{"formula": "product adduct in the gas-phase ligand-exchange reaction of Nb(CH₃O)₅ with Si₂H₆ to give NbH(CH₃O)₄ and CH₃OSiH₂SiH₃", "case": "calculated as a singlet", "xc": "PW6B95-D3(BJ)//ωB97X-D3(BJ)", "remark": "not checked against measurements", "298 K enthalpy referenced to the isolated reactants [kJ/mol]": -9.2}
{"formula": "product complex of the gas-phase ligand exchange Rh(acac)(cod) + AlH3 → RhH(cod) + AlH2(acac)", "case": "singlet; acac: acetylacetonate, cod: 1,5-cyclooctadiene", "xc": "PW6B95-D3(BJ)//ωB97X-D3(BJ)", "remark": "not checked against measurements", "298 K enthalpy referenced to the isolated reactants [kJ/mol]": -272.7}
{"formula": "an intermediate of the gas-phase oxidative addition RhCp(CO) + CH4 → RhH(CH3)Cp(CO)", "case": "singlet, with both the old and the new bonds", "xc": "r2SCAN-D4//ωB97X-D3(BJ)", "remark": "not checked against measurements", "298 K enthalpy referenced to the isolated reactants [kJ/mol]": -53.1}
{"formula": "the reactant complex of the gas-phase protolysis WF6 + HN(CH3)2 → W(N(CH3)2)F5 + HF", "case": "singlet", "xc": "PBE0-D3(BJ)//ωB97X-D3(BJ)", "remark": "not checked against measurements", "298 K enthalpy referenced to the isolated reactants [kJ/mol]": -56.7}
{"formula": "product complex for the gas-phase protonolysis reaction Pt(CH₂CHCH₂)₂ + N₂H₄ → Pt(CH₂CHCH₂)(NH₂NH) + CH₃CHCH₂", "case": "calculated as a singlet", "xc": "PW6B95-D3(BJ)//ωB97X-D3(BJ)", "remark": "not checked against measurements", "298 K enthalpy referenced to the isolated reactants [kJ/mol]": 7.4}
{"formula": "reactant complex of the gas-phase reaction Ru(dmbd)(CO)2 + C6H5OH → RuH(OC6H5)(dmbd)(CO)2", "case": "singlet; second reactant: a molecular model of a phenolic hydroxyl; surface modeled: an oxidised carbon mask, or a resist; dmbd: 2,3-dimethylbutadiene", "xc": "ωB97M-V//ωB97X-D3(BJ)", "remark": "not checked against measurements", "298 K enthalpy referenced to the isolated reactants [kJ/mol]": -74.8}
{"formula": "the reactant complex of the gas-phase abstraction Ru(EtCp)2 + H → Ru(cyclo[C(CH2CH2)CHCHCHCH])(EtCp) + H2", "case": "doublet", "xc": "r2SCAN-D4//ωB97X-D3(BJ)", "remark": "not checked against measurements", "298 K enthalpy referenced to the isolated reactants [kJ/mol]": -1.0}
{"formula": "complex formed between Si(OCH₃)₃(CH₂CH₂CH₃) and SiH₃OH in the gas phase before they react to yield Si(OCH₃)₂(OSiH₃)(CH₂CH₂CH₃) and CH₃OH", "case": "singlet; second reactant: a molecular model of a lone silanol, in its smallest model; surface modeled: silica", "xc": "r2SCAN-D4//ωB97X-D3(BJ)", "remark": "not checked against measurements", "298 K enthalpy referenced to the isolated reactants [kJ/mol]": -33.9}
{"formula": "pre-reaction complex for the gas-phase abstraction reaction Al(C₂H₅)₃ + CH₃ → Al(CH₃CH)(C₂H₅)₂ + CH₄", "case": "doublet spin state", "xc": "PW6B95-D3(BJ)//ωB97X-D3(BJ)", "remark": "not checked against measurements", "298 K enthalpy referenced to the isolated reactants [kJ/mol]": -32.6}
{"formula": "reactant complex of the gas-phase abstraction Pt(CH3)2(cod) + OH → Pt(cyclo[CH2CH2CHCHCH2CHCHCH])(CH3)2 + H2O", "case": "doublet; cod: 1,5-cyclooctadiene", "xc": "r2SCAN-D4//ωB97X-D3(BJ)", "remark": "not checked against measurements", "298 K enthalpy referenced to the isolated reactants [kJ/mol]": -97.6}
{"formula": "the reactant complex of the gas-phase ligand exchange TiCpCl3 + Al(CH3)3 → Ti(CH3)CpCl2 + Al(CH3)2Cl", "case": "singlet", "xc": "ωB97M-V//ωB97X-D3(BJ)", "remark": "not checked against measurements", "298 K enthalpy referenced to the isolated reactants [kJ/mol]": -39.4}
{"formula": "reactant complex of the gas-phase abstraction Ru(PhEt)(chd) + H → Ru(cyclo[C(CHCH3)CHCHCHCHCH])(chd) + H2", "case": "doublet; PhEt: ethylbenzene, chd: 1,3-cyclohexadiene", "xc": "PW6B95-D3(BJ)//ωB97X-D3(BJ)", "remark": "not checked against measurements", "298 K enthalpy referenced to the isolated reactants [kJ/mol]": -68.7}